Computed values

Q: What does r²SCAN with HSE06 band edges give for a Mn_i center in ZnInGaO4 (R3m) (remark: a lower state may be missing; an unsure finite-size correction; the guest may have taken a host atom's site)?
A: The ZPL position for hole capture by a center of charge +2 is 1.86 eV and the reorganization energy for hole capture by the q = +2 defect is 1.71 eV.

Q: What does r²SCAN+rVV10 give for the reaction O-H* + MoCl5 → O-MoCl4* + HCl at a full inhibitor layer of benzotriazole (bound by benzotriazole + OH* → C6H4N3* + H2O; 2.1 per nm²), less one molecule per cell, on amorphous SiO2 with 4.1 OH/nm² (slab cell with a surface area of 1.45 nm²) (remark: one patch of a glass that a learned potential made; the reference layer relaxed to a lower form; the slab has a lower form)?
A: The d(H–Cl) of the reacting pair at the TS is 1.47 angstrom, the d(Mo–O) of the reacting pair at the TS is 2.04 angstrom, the shortest reacting O–H bond distance in the transition-state structure, of 3 is 1.03 angstrom, the longest of the 3 reacting O–H distances at the transition state is 1.45 angstrom and the d(Mo–Cl) of the reacting pair at the TS is 2.65 angstrom.

Q: What does harmonic transition-state theory on r²SCAN+rVV10//rev-vdW-DF2 give for the surface reaction SiH(CH3)3_ads → SiH(CH3)2_ads + CH3_ads on Ru(0001) with a Si precoverage of 11.8 × 10¹⁴ atoms/cm² (lateral cell area: 1.02 nm²) (remark: the same calculation in rev-vdW-DF2 missed its lab check on clean surfaces' barriers; the barrier may be too high, as the path starts above the reactants' lowest state; counts from the reactant's rearranged layer; the top may be too high, as its layer is in a higher form than the reactant's; may be too fast, as any rise to the separated fragments isn't counted)?
A: The common logarithm of the reaction probability per molecule striking the surface from the gas at 300 °C is -11.0.

Task: estimate the PBEsol at r²SCAN's lattice result for the Sn_Hf–Si_Hf complex in monoclinic HfO2 (P2_1/c) (defect charge +1, C1 point symmetry).
Answer: average distance between the defect Si atom and 4 neighboring O atoms 1.675 angstrom

Task: estimate the PBEsol (partly with r²SCAN force constants) + T-matrix and Boltzmann transport result for a Cu_Ga center in cubic GaP (1×10²⁰ cm⁻³ of defects in the -2 charge state, neglecting phonon-carrier scattering) (remark: the same calculation in r2SCAN missed its lab check on dopants that give free carriers; the defect's scattering is probably a little low; the change in the bonds probably reaches beyond the atoms calculated).
Answer: average inverse relaxation time for phonon-defect scattering at 0.5 THz (force-constant change ΔK only) 0.0036 ns⁻¹, average inverse relaxation time for phonon-defect scattering at 1 THz (force-constant change ΔK only) 0.063 ns⁻¹, average inverse relaxation time for phonon-defect scattering at 1.5 THz (force-constant change ΔK only) 0.45 ns⁻¹, average inverse relaxation time for phonon-defect scattering at 2 THz (force-constant change ΔK only) 2.4 ns⁻¹ and average inverse relaxation time for phonon-defect scattering at 3 THz (force-constant change ΔK only) 16 ns⁻¹

Q: What does LAK on r²SCAN geometries give for a metal with a share of the trapped electrons at an O vacancy (charge 0) in amorphous Ga-Zn-O with Ga:Zn = 1:5 (remark: such values missed their lab check; a learned potential made the glass)?
A: The average magnitude of C_Q(⁶⁷Zn) over 10 such Zn sites is 25.1 MHz, the minimum magnitude of the ⁶⁷Zn quadrupolar coupling constant C_Q over 10 sites where that atom is Zn is 11.6 MHz, the unsigned ⁶⁷Zn QCC (C_Q), max. over 10 Zn sites is 40.6 MHz, the 1σ dispersion in the magnitude of C_Q (e²qQ/h) for ⁶⁷Zn over 10 zinc sites is 10.6 MHz, the size of the quadrupole coupling C_Q of ⁶⁷Zn (mean over the 3 sites where it's bonded to 2 O) is 39.0 MHz and the size of the quadrupole coupling C_Q of ⁶⁷Zn (mean over the 7 sites where it's bonded to 3 O) is 19.2 MHz.

Task: estimate the PBEsol on r²SCAN geometries result for interstitial Li in amorphous SiOCN containing 11% H (lowest-energy site per supercell, averaged over supercells) (remark: not checked against measurements; the glass is a bond-switching model; charge or spin leaves the guest in some cells).
Answer: transition level ε(+1/0) measured from the VBM 3.42 eV

Q: What does DFT (r2SCAN) give for the S_Si–N_Si complex in c-Si (charge +1, C3v symmetry, local vibrational mode: the only one, 2-fold degenerate)?
A: The harmonic vibrational frequency is 677 cm^-1, the harmonic vibrational frequency (64-site supercell, single k-point) is 683 cm^-1 and the harmonic wavenumber after ¹⁴N → ¹⁵N isotopic substitution at the defect N atom is 659 cm^-1.